Simulation summary

We ran HSE06+BSE on RbAgSiCl6 (#149) (pressurized to 1 GPa) and found that its lowest direct exciton binding energy is 1.315 eV, its optical reflectance for 589 nm light is 8.630 % and its index of refraction at 589 nm is 1.832.
When MoRuCu (#107) is calculated with HSE06, the near-Fermi-level density of states (DOS, window half-width ≈ 0.2 eV) is 0.595 states/eV per atom and the average band velocity magnitude at E_F is 3.726 10⁵ m/s.
When Pd3AuZn (#15) is calculated with r²SCAN, the volume per atom is 15.1 Å³ per atom.
When MgPbP2 (#122) (uniaxially strained by +0.8% along [001]) is calculated with GAM, the conduction-band effective mass is 0.10 m0.
We ran r²SCAN on Pb2Hg3S4Se (Imm2) and found that its volume per atom is 30.4 Å³ per atom.
When RbKH2S2O6 (#1) is calculated with r²SCAN, the volume per atom is 14.2 Å³ per atom.
When HfTaGe (#139) is calculated with r2SCAN-L, the near-Fermi-level density of states (DOS, window half-width ≈ 0.2 eV) is 0.434 states/eV per atom.
When C2H10N2Se5 (#18) is calculated with r2SCAN+D3(BJ), the conduction-band effective mass is 1.46 m0.
When ScIn2Se4 (#74) is calculated with PBEsol, the near-Fermi-level density of states (DOS, window half-width ≈ 0.4 eV) is 0.401 states/eV per atom.
We ran PBEsol on Cd4HfSiO8 (P2/m) and found that its ΔE_f is -1.93 eV per atom.
When NbAg4 (#166) is calculated with PET-OMat-S (machine-learned potential), the volume per atom is 17.9 Å³ per atom.
When Nb2In (#63) is calculated with MACE-MPA-0 (machine-learned potential), the min. optical phonon freq. at Γ (imag. as negative) is 34.78 cm⁻¹.